Relaxed structures from a DFT study of the reaction SnH4(g) + H* → SnH3* + H2(g) (exchange with a surface group; the two bonds swap partners) at a surface Sn atom next to Ge on H-covered Ge(001)-2×1

They can include metastable forms and reference structures, such as a clean host or a free molecule. Learned potentials proposed many of the starting structures, and made any amorphous part.

A slab (Ge111H52Sn2), relaxed in r2SCAN+rVV10 with the first 64 atoms held:
165
Lattice="16.001 0 0 0 16.001 0 0 0 27.5" pbc="T T F"
H 2 0.829 6
H 6 0.829 6
H 10.001 0.829 6
H 14.001 0.829 6
H 2 3.171 6
H 6 3.171 6
H 10.001 3.171 6
H 14.001 3.171 6
H 2 4.829 6
H 6 4.829 6
H 10.001 4.829 6
H 14.001 4.829 6
H 2 7.171 6
H 6 7.171 6
H 10.001 7.171 6
H 14.001 7.171 6
H 2 8.83 6
H 6 8.83 6
H 10.001 8.83 6
H 14.001 8.83 6
H 2 11.172 6
H 6 11.172 6
H 10.001 11.172 6
H 14.001 11.172 6
H 2 12.83 6
H 6 12.83 6
H 10.001 12.83 6
H 14.001 12.83 6
H 2 15.172 6
H 6 15.172 6
H 10.001 15.172 6
H 14.001 15.172 6
Ge 2 2 7
Ge 6 2 7
Ge 10.001 2 7
Ge 14.001 2 7
Ge 2 6 7
Ge 6 6 7
Ge 10.001 6 7
Ge 14.001 6 7
Ge 2 10.001 7
Ge 6 10.001 7
Ge 10.001 10.001 7
Ge 14.001 10.001 7
Ge 2 14.001 7
Ge 6 14.001 7
Ge 10.001 14.001 7
Ge 14.001 14.001 7
Ge 0 2 8.414
Ge 4 2 8.414
Ge 8.001 2 8.414
Ge 12.001 2 8.414
Ge 0 6 8.414
Ge 4 6 8.414
Ge 8.001 6 8.414
Ge 12.001 6 8.414
Ge 0 10.001 8.414
Ge 4 10.001 8.414
Ge 8.001 10.001 8.414
Ge 12.001 10.001 8.414
Ge 0 14.001 8.414
Ge 4 14.001 8.414
Ge 8.001 14.001 8.414
Ge 12.001 14.001 8.414
Ge 4.03 -0.001 9.819
Ge 7.97 -0.001 9.819
Ge 12.037 0 9.819
Ge 15.971 0 9.822
Ge 4.028 3.998 9.819
Ge 7.975 4.002 9.825
Ge 12.031 4.001 9.825
Ge 15.97 4 9.821
Ge 4.032 8.001 9.824
Ge 7.97 8.001 9.824
Ge 12.027 8 9.83
Ge 15.966 8 9.824
Ge 4.029 12.002 9.818
Ge 7.973 12 9.824
Ge 12.03 12 9.824
Ge 15.971 12.002 9.82
Ge 2.001 -0.001 11.148
Ge 10.005 -0.001 11.139
Ge 2 4 11.149
Ge 1.998 8 11.148
Ge 2 12.002 11.148
Ge 10.004 4.011 11.162
Ge 9.994 8 11.163
Ge 10.002 11.992 11.159
Ge 14.003 0.001 11.32
Ge 5.997 3.994 11.309
Ge 14.003 3.999 11.319
Ge 6.003 8.003 11.322
Ge 13.999 7.997 11.327
Ge 5.996 12.007 11.31
Ge 14.003 12.004 11.315
Ge 5.998 15.998 11.312
Ge 2.002 1.999 12.511
Ge 10.005 1.996 12.504
Ge 1.995 6.001 12.512
Ge 9.998 6.009 12.543
Ge 1.998 10.001 12.51
Ge 9.993 9.995 12.537
Ge 2.001 14.001 12.511
Ge 10.005 14.004 12.505
Ge 6 1.993 12.771
Ge 14.004 2.001 12.782
Ge 5.989 5.99 12.768
Ge 14.003 5.991 12.789
Ge 5.989 10.015 12.773
Ge 14.003 10.008 12.777
Ge 5.999 14.003 12.777
Ge 14.003 14.002 12.78
Ge 0.121 1.997 14.073
Ge 3.889 1.994 14.066
Ge 8.117 1.973 14.053
Ge 11.884 1.995 14.068
Ge 8.085 5.938 14.072
Ge 0.119 5.999 14.08
Ge 3.882 6.001 14.062
Ge 11.896 6 14.094
Ge 0.117 10.002 14.069
Ge 3.879 10.004 14.068
Ge 11.895 10.005 14.076
Ge 8.088 10.069 14.077
Ge 0.119 14.001 14.071
Ge 3.883 14 14.07
Ge 8.12 14.023 14.059
Ge 11.885 14.004 14.067
Ge 3.25 -0.001 15.332
Ge 8.756 0 15.329
Ge 11.25 -0.001 15.333
Ge 0.777 3.996 15.325
Ge 3.265 3.999 15.321
Ge 8.734 3.952 15.318
Ge 11.226 3.988 15.326
Ge 0.757 8.004 15.331
Ge 3.252 8.001 15.327
Ge 0.752 12.001 15.332
Ge 3.247 12.002 15.332
Ge 8.753 12.047 15.328
Ge 11.249 12.009 15.331
Ge 0.755 15.999 15.334
Ge 11.385 8.009 15.392
Sn 8.724 8.001 15.541
H 14.024 5.822 16.54
H 3.789 -0.001 16.773
H 8.21 0.001 16.767
H 11.787 -0.001 16.774
H 0.282 3.979 16.781
H 3.789 4.007 16.768
H 8.202 3.957 16.761
H 11.721 3.958 16.783
H 0.227 8.012 16.775
H 3.79 7.999 16.769
H 12.062 8.029 16.773
H 0.216 12.001 16.774
H 3.784 12.002 16.774
H 8.214 12.04 16.769
H 11.78 12.016 16.775
H 0.219 15.999 16.776
H 8.125 7.998 17.153
Sn 13.972 5.409 18.2
H 14.015 3.711 18.356
H 12.527 6.011 18.884
H 15.323 6.093 18.991

A slab (Ge111H52Sn2), relaxed in r2SCAN+rVV10 with the first 64 atoms held:
165
Lattice="16.001 0 0 0 16.001 0 0 0 27.5" pbc="T T F"
H 2 0.829 6
H 6 0.829 6
H 10.001 0.829 6
H 14.001 0.829 6
H 2 3.171 6
H 6 3.171 6
H 10.001 3.171 6
H 14.001 3.171 6
H 2 4.829 6
H 6 4.829 6
H 10.001 4.829 6
H 14.001 4.829 6
H 2 7.171 6
H 6 7.171 6
H 10.001 7.171 6
H 14.001 7.171 6
H 2 8.83 6
H 6 8.83 6
H 10.001 8.83 6
H 14.001 8.83 6
H 2 11.172 6
H 6 11.172 6
H 10.001 11.172 6
H 14.001 11.172 6
H 2 12.83 6
H 6 12.83 6
H 10.001 12.83 6
H 14.001 12.83 6
H 2 15.172 6
H 6 15.172 6
H 10.001 15.172 6
H 14.001 15.172 6
Ge 2 2 7
Ge 6 2 7
Ge 10.001 2 7
Ge 14.001 2 7
Ge 2 6 7
Ge 6 6 7
Ge 10.001 6 7
Ge 14.001 6 7
Ge 2 10.001 7
Ge 6 10.001 7
Ge 10.001 10.001 7
Ge 14.001 10.001 7
Ge 2 14.001 7
Ge 6 14.001 7
Ge 10.001 14.001 7
Ge 14.001 14.001 7
Ge 0 2 8.414
Ge 4 2 8.414
Ge 8.001 2 8.414
Ge 12.001 2 8.414
Ge 0 6 8.414
Ge 4 6 8.414
Ge 8.001 6 8.414
Ge 12.001 6 8.414
Ge 0 10.001 8.414
Ge 4 10.001 8.414
Ge 8.001 10.001 8.414
Ge 12.001 10.001 8.414
Ge 0 14.001 8.414
Ge 4 14.001 8.414
Ge 8.001 14.001 8.414
Ge 12.001 14.001 8.414
Ge 4.031 0 9.821
Ge 7.966 -0.001 9.818
Ge 12.036 0 9.818
Ge 15.972 0 9.82
Ge 4.03 3.999 9.82
Ge 7.975 4.004 9.827
Ge 12.03 4.002 9.825
Ge 15.971 4 9.82
Ge 4.034 8 9.826
Ge 7.97 7.999 9.827
Ge 12.026 8 9.83
Ge 15.968 8 9.823
Ge 4.028 12.003 9.819
Ge 7.97 12.001 9.822
Ge 12.03 12 9.822
Ge 15.972 12.003 9.818
Ge 2.001 0 11.149
Ge 2 4 11.149
Ge 1.999 8 11.149
Ge 1.999 12.001 11.148
Ge 10.001 15.998 11.134
Ge 10.005 4.015 11.165
Ge 9.995 7.995 11.168
Ge 9.999 11.995 11.153
Ge 5.997 0 11.317
Ge 14.005 -0.002 11.314
Ge 5.998 3.996 11.314
Ge 14.004 3.999 11.315
Ge 6.004 7.999 11.329
Ge 13.999 7.998 11.324
Ge 5.995 12.007 11.312
Ge 14.005 12.006 11.31
Ge 2 2 12.512
Ge 9.997 1.993 12.496
Ge 1.999 6 12.513
Ge 1.996 10.001 12.511
Ge 9.986 9.998 12.528
Ge 2.001 14.001 12.512
Ge 10.004 14.004 12.504
Ge 10.006 6.007 12.558
Ge 5.999 1.997 12.78
Ge 14.007 1.997 12.772
Ge 5.994 5.987 12.782
Ge 14.004 5.992 12.785
Ge 5.988 10.015 12.776
Ge 14.006 10.011 12.769
Ge 5.999 14.004 12.78
Ge 14.004 14.002 12.776
Ge 11.884 1.988 14.042
Ge 0.117 2 14.071
Ge 3.882 1.999 14.072
Ge 8.121 1.977 14.06
Ge 8.095 5.934 14.091
Ge 0.118 5.998 14.073
Ge 3.879 5.998 14.074
Ge 11.91 5.998 14.112
Ge 0.115 10.003 14.07
Ge 3.876 10.003 14.071
Ge 11.894 10.014 14.053
Ge 8.089 10.068 14.078
Ge 0.118 14.002 14.069
Ge 3.882 14.001 14.072
Ge 8.122 14.023 14.06
Ge 11.886 14.004 14.064
Ge 0.751 0 15.331
Ge 3.246 0 15.333
Ge 8.761 0 15.329
Ge 11.255 0.002 15.324
Ge 8.757 3.948 15.335
Ge 0.749 3.999 15.335
Ge 3.245 3.998 15.335
Ge 11.252 3.966 15.326
Ge 0.748 8.001 15.331
Ge 3.245 8.001 15.331
Ge 0.749 12.002 15.332
Ge 3.244 12.002 15.334
Ge 8.756 12.047 15.327
Ge 11.252 12.007 15.325
Ge 11.396 8.03 15.38
Sn 8.735 8.007 15.551
H 12.095 8.115 16.748
H 0.214 -0.001 16.773
H 3.782 0 16.775
H 8.221 0.001 16.769
H 11.798 0.013 16.763
H 8.226 3.947 16.779
H 11.789 3.868 16.763
H 0.212 3.996 16.777
H 3.782 3.998 16.776
H 0.212 8.002 16.773
H 3.781 8.004 16.773
H 0.212 12.002 16.773
H 3.781 12.001 16.775
H 8.221 12.04 16.769
H 11.788 12.005 16.767
H 8.132 8.019 17.162
H 13.439 5.873 17.772
H 10.667 6.048 18.084
Sn 12.167 6.013 18.903
H 12.354 7.459 19.793
H 12.197 4.672 19.961

A slab (Ge111H52Sn2), relaxed in r2SCAN+rVV10 with the first 64 atoms held:
165
Lattice="16.001 0 0 0 16.001 0 0 0 27.5" pbc="T T F"
H 2 0.829 6
H 6 0.829 6
H 10.001 0.829 6
H 14.001 0.829 6
H 2 3.171 6
H 6 3.171 6
H 10.001 3.171 6
H 14.001 3.171 6
H 2 4.829 6
H 6 4.829 6
H 10.001 4.829 6
H 14.001 4.829 6
H 2 7.171 6
H 6 7.171 6
H 10.001 7.171 6
H 14.001 7.171 6
H 2 8.83 6
H 6 8.83 6
H 10.001 8.83 6
H 14.001 8.83 6
H 2 11.172 6
H 6 11.172 6
H 10.001 11.172 6
H 14.001 11.172 6
H 2 12.83 6
H 6 12.83 6
H 10.001 12.83 6
H 14.001 12.83 6
H 2 15.172 6
H 6 15.172 6
H 10.001 15.172 6
H 14.001 15.172 6
Ge 2 2 7
Ge 6 2 7
Ge 10.001 2 7
Ge 14.001 2 7
Ge 2 6 7
Ge 6 6 7
Ge 10.001 6 7
Ge 14.001 6 7
Ge 2 10.001 7
Ge 6 10.001 7
Ge 10.001 10.001 7
Ge 14.001 10.001 7
Ge 2 14.001 7
Ge 6 14.001 7
Ge 10.001 14.001 7
Ge 14.001 14.001 7
Ge 0 2 8.414
Ge 4 2 8.414
Ge 8.001 2 8.414
Ge 12.001 2 8.414
Ge 0 6 8.414
Ge 4 6 8.414
Ge 8.001 6 8.414
Ge 12.001 6 8.414
Ge 0 10.001 8.414
Ge 4 10.001 8.414
Ge 8.001 10.001 8.414
Ge 12.001 10.001 8.414
Ge 0 14.001 8.414
Ge 4 14.001 8.414
Ge 8.001 14.001 8.414
Ge 12.001 14.001 8.414
Ge 4.031 0 9.821
Ge 7.968 0 9.82
Ge 12.036 0 9.818
Ge 15.972 0 9.821
Ge 4.03 3.999 9.819
Ge 7.974 4.002 9.826
Ge 12.03 4.002 9.824
Ge 15.971 4 9.82
Ge 4.034 8 9.826
Ge 7.97 8 9.826
Ge 12.026 8 9.83
Ge 15.967 8 9.823
Ge 4.028 12.003 9.818
Ge 7.973 12 9.824
Ge 12.031 12 9.822
Ge 15.971 12.002 9.819
Ge 2.001 0 11.148
Ge 10.004 -0.002 11.137
Ge 2 4 11.148
Ge 1.999 8 11.148
Ge 2 12.002 11.148
Ge 10.003 4.012 11.162
Ge 9.994 7.998 11.166
Ge 10.004 11.992 11.156
Ge 5.998 0 11.316
Ge 14.004 -0.001 11.316
Ge 5.997 3.995 11.313
Ge 14.003 3.999 11.316
Ge 6.004 7.999 11.328
Ge 13.998 8 11.324
Ge 5.995 12.009 11.309
Ge 14.004 12.004 11.313
Ge 2.001 2 12.511
Ge 10.004 1.995 12.5
Ge 1.998 6 12.511
Ge 9.995 6.006 12.55
Ge 1.998 10.001 12.51
Ge 9.995 9.996 12.535
Ge 2.001 14.001 12.511
Ge 10.005 14.003 12.504
Ge 6 1.997 12.779
Ge 14.005 1.998 12.775
Ge 5.992 5.986 12.78
Ge 14.001 5.993 12.782
Ge 5.988 10.017 12.771
Ge 14.004 10.009 12.775
Ge 6 14.004 12.779
Ge 14.004 14.002 12.778
Ge 0.119 2 14.069
Ge 3.883 2 14.071
Ge 8.123 1.977 14.057
Ge 11.886 1.994 14.057
Ge 8.091 5.93 14.092
Ge 0.117 5.999 14.07
Ge 3.878 5.997 14.071
Ge 11.897 5.997 14.094
Ge 0.117 10.003 14.069
Ge 3.878 10.004 14.069
Ge 11.898 10.006 14.075
Ge 8.088 10.072 14.069
Ge 0.119 14.002 14.069
Ge 3.883 14.001 14.071
Ge 8.122 14.024 14.06
Ge 11.886 14.003 14.065
Ge 0.752 0 15.331
Ge 3.248 0 15.332
Ge 8.76 0.001 15.328
Ge 11.254 0.001 15.327
Ge 8.758 3.945 15.337
Ge 0.751 3.999 15.332
Ge 3.246 3.998 15.333
Ge 11.257 3.98 15.336
Ge 0.751 8.001 15.329
Ge 3.248 8.001 15.329
Ge 0.751 12.002 15.331
Ge 3.246 12.002 15.332
Ge 8.754 12.046 15.326
Ge 11.25 12.008 15.331
Ge 11.391 8.011 15.392
Sn 8.725 8.013 15.539
H 0.216 -0.001 16.773
H 3.783 0 16.774
H 8.218 0.002 16.767
H 11.793 0.005 16.768
H 8.212 3.932 16.775
H 11.805 3.941 16.772
H 0.214 3.997 16.774
H 3.782 4 16.775
H 0.217 8.001 16.772
H 3.783 8.003 16.771
H 12.077 8.026 16.77
H 0.214 12.002 16.773
H 3.783 12.001 16.774
H 8.215 12.035 16.767
H 11.781 12.015 16.775
H 8.097 8.045 17.143
H 10.122 5.903 17.585
Sn 10.113 6.306 19.247
H 10.319 7.991 19.404
H 8.623 5.832 19.927
H 11.393 5.488 20.024

A slab (Ge111H50Sn2), relaxed in r2SCAN+rVV10 with the first 64 atoms held:
163
Lattice="16.001 0 0 0 16.001 0 0 0 27.5" pbc="T T F"
H 2 0.829 6
H 6 0.829 6
H 10.001 0.829 6
H 14.001 0.829 6
H 2 3.171 6
H 6 3.171 6
H 10.001 3.171 6
H 14.001 3.171 6
H 2 4.829 6
H 6 4.829 6
H 10.001 4.829 6
H 14.001 4.829 6
H 2 7.171 6
H 6 7.171 6
H 10.001 7.171 6
H 14.001 7.171 6
H 2 8.83 6
H 6 8.83 6
H 10.001 8.83 6
H 14.001 8.83 6
H 2 11.172 6
H 6 11.172 6
H 10.001 11.172 6
H 14.001 11.172 6
H 2 12.83 6
H 6 12.83 6
H 10.001 12.83 6
H 14.001 12.83 6
H 2 15.172 6
H 6 15.172 6
H 10.001 15.172 6
H 14.001 15.172 6
Ge 2 2 7
Ge 6 2 7
Ge 10.001 2 7
Ge 14.001 2 7
Ge 2 6 7
Ge 6 6 7
Ge 10.001 6 7
Ge 14.001 6 7
Ge 2 10.001 7
Ge 6 10.001 7
Ge 10.001 10.001 7
Ge 14.001 10.001 7
Ge 2 14.001 7
Ge 6 14.001 7
Ge 10.001 14.001 7
Ge 14.001 14.001 7
Ge 0 2 8.414
Ge 4 2 8.414
Ge 8.001 2 8.414
Ge 12.001 2 8.414
Ge 0 6 8.414
Ge 4 6 8.414
Ge 8.001 6 8.414
Ge 12.001 6 8.414
Ge 0 10.001 8.414
Ge 4 10.001 8.414
Ge 8.001 10.001 8.414
Ge 12.001 10.001 8.414
Ge 0 14.001 8.414
Ge 4 14.001 8.414
Ge 8.001 14.001 8.414
Ge 12.001 14.001 8.414
Ge 4.031 0 9.821
Ge 7.969 0 9.821
Ge 12.035 0 9.82
Ge 15.971 0 9.822
Ge 4.029 3.998 9.818
Ge 7.974 4.001 9.824
Ge 12.033 4 9.822
Ge 15.971 4 9.821
Ge 4.032 8.001 9.824
Ge 7.969 8.001 9.824
Ge 12.028 8.001 9.827
Ge 15.968 8.001 9.823
Ge 4.028 12.003 9.819
Ge 7.973 12 9.825
Ge 12.03 12 9.824
Ge 15.97 12.002 9.82
Ge 2.001 0 11.149
Ge 10.004 0 11.142
Ge 2 4 11.149
Ge 1.999 8 11.149
Ge 1.999 12.002 11.148
Ge 10.006 4.006 11.156
Ge 9.995 8.001 11.159
Ge 10.003 11.992 11.16
Ge 5.998 0 11.317
Ge 14.002 0 11.319
Ge 5.996 3.993 11.31
Ge 14.003 3.998 11.316
Ge 6.001 8.001 11.324
Ge 13.999 8 11.323
Ge 5.996 12.008 11.311
Ge 14.002 12.003 11.316
Ge 2.001 2 12.512
Ge 10.003 1.997 12.508
Ge 2 6 12.513
Ge 10.001 6.006 12.529
Ge 1.998 10.002 12.511
Ge 9.996 9.992 12.537
Ge 2.001 14.001 12.512
Ge 10.003 14.004 12.507
Ge 5.999 1.998 12.779
Ge 14.003 2 12.781
Ge 5.99 5.987 12.771
Ge 14.004 5.994 12.78
Ge 5.988 10.014 12.773
Ge 14.002 10.007 12.779
Ge 5.999 14.004 12.779
Ge 14.002 14.001 12.78
Ge 0.119 2.001 14.071
Ge 3.883 2 14.072
Ge 8.119 1.981 14.064
Ge 11.884 1.998 14.069
Ge 8.096 5.943 14.058
Ge 0.118 5.999 14.071
Ge 3.882 5.998 14.073
Ge 11.894 5.998 14.081
Ge 0.117 10.003 14.071
Ge 3.878 10.004 14.07
Ge 11.893 10.003 14.083
Ge 8.089 10.062 14.072
Ge 0.118 14.002 14.071
Ge 3.883 14.001 14.072
Ge 8.12 14.023 14.063
Ge 11.884 14.003 14.069
Ge 0.753 0 15.332
Ge 3.248 0 15.332
Ge 8.757 0.001 15.332
Ge 11.251 0 15.333
Ge 0.753 4 15.333
Ge 3.248 3.999 15.335
Ge 8.749 3.967 15.322
Ge 11.245 3.994 15.333
Ge 0.753 8.001 15.33
Ge 3.25 8.002 15.33
Ge 0.752 12.002 15.333
Ge 3.247 12.002 15.334
Ge 8.749 12.041 15.327
Ge 11.245 12.008 15.334
Ge 11.38 8 15.392
Sn 8.708 7.997 15.56
H 0.216 0 16.774
H 3.784 0.001 16.775
H 8.215 0 16.771
H 11.788 0 16.775
H 0.216 3.999 16.775
H 3.785 4.001 16.777
H 8.21 3.985 16.764
H 11.774 3.988 16.778
H 0.219 8.001 16.773
H 3.785 8.006 16.773
H 12.059 7.999 16.772
H 0.215 12.002 16.775
H 3.785 12 16.775
H 8.211 12.03 16.769
H 11.775 12.017 16.779
H 6.234 6.732 18.019
Sn 7.533 7.847 18.086
H 6.916 9.369 18.566
H 8.648 7.31 19.267
